First-principles data

compound  space group  case  method  remark  activation energy of diffusion at a fixed vacancy concentration [eV]
cubic OsAl  Pm-3m  vacancy-mediated Pd diffusion, on the Os sublattice, in a pair with one Os vacancy  RPBE on r2SCAN geometries  the same calculation in r2SCAN missed its lab check; an upper bound  2.67
Pd2Si  P-62m  Mg migration by the vacancy mechanism, on Pd's site, paired with a vacancy of Pd  optB86b-vdW on r2SCAN geometries  the same calculation in r2SCAN missed its lab check; the whole cell distorts, so it may depend on the cell's size  1.23
RuTi  Pm-3m  Au migration by the vacancy mechanism, on Ti's site, paired with a vacancy of Ti  RPBE on r2SCAN geometries  the same calculation in r2SCAN missed its lab check; may not be converged with the cell's size; an upper bound  2.67
cubic PtAl2  Fm-3m  vacancy-mediated Fe diffusion, on the Al sublattice, in a pair with one Al vacancy  optB86b-vdW on r2SCAN geometries  the same calculation in r2SCAN missed its lab check  0.90
cubic RuAl  Pm-3m  vacancy-mediated Cd diffusion, on the Al sublattice, in a pair with one Al vacancy  optB86b-vdW on r2SCAN geometries  the same calculation in r2SCAN missed its lab check; a structure wasn't relaxed in its final electronic state; an upper bound; the vacancy wasn't relaxed in its final electronic state  2.82
IrAl  Pm-3m  La migration by the vacancy mechanism, on Ir's site, paired with a vacancy of Ir  optB86b-vdW on r2SCAN geometries  the same calculation in r2SCAN missed its lab check; may not be converged with the cell's size; an upper bound  2.86
Ni2Al3  P-3m1  Cu migration by the vacancy mechanism, on Al's site, paired with a vacancy of Al  DFT-r2SCAN  this method missed its lab check  1.05
cubic ZrC  Fm-3m  vacancy-mediated Mn diffusion, on the Zr sublattice, in a pair with one Zr vacancy  PBEsol on r2SCAN geometries  the same calculation in r2SCAN missed its lab check; a lower path may be missing  3.30
Ti2AlC  P63/mmc  Fe migration by the vacancy mechanism, on Al's site, paired with a vacancy of Al  PBEsol on r2SCAN geometries  the same calculation in r2SCAN missed its lab check  0.73
Ru2Al3  I4/mmm  Os migration by the vacancy mechanism, on Al's site, paired with a vacancy of Al  RPBE on r2SCAN geometries  the same calculation in r2SCAN missed its lab check; an upper bound  0.36
hexagonal MoC  P-6m2  vacancy-mediated Fe diffusion, on the Mo sublattice, in a pair with one Mo vacancy  DFT-r2SCAN  this method missed its lab check  2.58
Ti2AlN  P63/mmc  Cd migration by the vacancy mechanism, on Al's site, paired with a vacancy of Al  RPBE on r2SCAN geometries  the same calculation in r2SCAN missed its lab check  0.64
orthorhombic ZrSi2  Cmcm  vacancy-mediated Fe diffusion, on Zr's site, paired with a Zr vacancy, axes c < a < b  RPBE on r2SCAN geometries  the same calculation in r2SCAN missed its lab check; may not be converged with the cell's size  2.74
trigonal Nb2N  P-31m  vacancy-mediated In diffusion, on the Nb sublattice, in a pair with one Nb vacancy  PBEsol on r2SCAN geometries  the same calculation in r2SCAN missed its lab check  3.01
orthorhombic TiSi2  Cmcm  vacancy-mediated Sc diffusion, Ti-site substitution plus Ti vacancy, a < c < b cell convention  RPBE on r2SCAN geometries  the same calculation in r2SCAN missed its lab check; an upper bound  4.76
hexagonal WC  P-6m2  vacancy-mediated Be diffusion, on the W sublattice, in a pair with one W vacancy  RPBE on r2SCAN geometries  the same calculation in r2SCAN missed its lab check; may not be converged with the cell's size  2.28